compound	space group	theory	remark	result
2D heterostructure HfSSe/PtTe₂	-	r²SCAN+rVV10 with HSE06 band edges	unreliable, as it has next to no gap	barrier height for electrons going from PtTe₂ to HfSSe -0.633 eV
2D heterostructure MoSe₂/Mo₀.₂₅W₀.₇₅S₂	-	r²SCAN+rVV10	-	interfacial binding energy (E_b) 17.6 meV/Å²; interlayer spacing 3.48 angstrom; interface dipole barrier -0.0141 eV
YNi₂Si₂	P4/nmm	DFT-r2SCAN	-	exothermicity of the reaction with Mg(s) 0.00 eV per Mg atom; first-step magnesium uptake by weight of starting material 0.0 %
AlTaO₄ (010) grown on BiO₂ (001)	-	r²SCAN+rVV10 with HSE06 band edges	-	barrier height for holes going from AlTaO₄ to BiO₂ 0.0233 eV; barrier height for electrons going from BiO₂ to AlTaO₄ 2.70 eV
Mn₂FeCoNi₂	P4mm	DFT-r2SCAN	-	magnetic moment 2.37 μB per atom
LiCl (100) grown on NiSi₃P₄ (100), lattice match 2	-	r²SCAN+rVV10 with HSE06 band edges	-	barrier height for holes going from LiCl to NiSi₃P₄ -2.23 eV; barrier height for electrons going from NiSi₃P₄ to LiCl 4.75 eV
Sc₃MgO	P6₃/mmc	DFT-r2SCAN	-	E_f -1.32 eV/atom
Zr₂W₃Si	P4₃32	DFT-r2SCAN	-	crystal density 11.90 g/cm^3; formation energy with respect to competing phases 162 meV atom⁻¹; cohesive energy E_c 6.92 eV/atom; D(E_F) 0.81 per eV per atom
Sb (0001)/hexagonal GaN (11-20) interface	-	r²SCAN+rVV10	this method failed a lab check: work of separation	work of interfacial separation 0.601 J m⁻²
interface of Al₀.₀₆₂₅Ga₀.₉₃₇₅As₀.₅Sb₀.₅ with In₀.₂₅Ga₀.₇₅As on InP(001)	-	HSE06 + SOC	-	barrier height for electrons going from Al₀.₀₆₂₅Ga₀.₉₃₇₅As₀.₅Sb₀.₅ to In₀.₂₅Ga₀.₇₅As -0.466 eV; barrier height for holes going from Al₀.₀₆₂₅Ga₀.₉₃₇₅As₀.₅Sb₀.₅ to In₀.₂₅Ga₀.₇₅As 0.250 eV; calculated band gap of Al₀.₀₆₂₅Ga₀.₉₃₇₅As₀.₅Sb₀.₅ 0.824 eV; calculated band gap of In₀.₂₅Ga₀.₇₅As 0.609 eV
2D heterostructure SnSe₂/GaSe	-	r²SCAN+rVV10 with HSE06 band edges	-	barrier height for electrons going from GaSe to SnSe₂ -1.67 eV
Sc₃Ti₂Ta₂AlB₈C₂	P-6m2	r²SCAN+rVV10	-	bulk modulus K 215 GPa
Li₂S (110)/cubic PbTiO₃ (110) interface	-	r²SCAN+rVV10	-	d_min (film–substrate) 1.91 angstrom; potential step due to the interface dipole 0.827 eV
YN (100) grown on SrO₂ (001)	-	r²SCAN+rVV10 with HSE06 band edges	-	barrier height for holes going from YN to SrO₂ 1.92 eV; barrier height for electrons going from SrO₂ to YN -1.72 eV
SrF₂ (110)/NaBr (100) interface, lattice match 3	-	r²SCAN+rVV10	-	work of interfacial separation 0.303 J m⁻²; d_min (film–substrate) 2.34 angstrom; potential step due to the interface dipole -0.854 eV
Rb₂S (111) contacted by Al (111)	-	r²SCAN+rVV10 with HSE06 band edges	this method failed a lab check: a barrier's change between two metals on one substrate	E_c − E_F at the interface -0.0534 eV; E_F − E_v at the interface 3.01 eV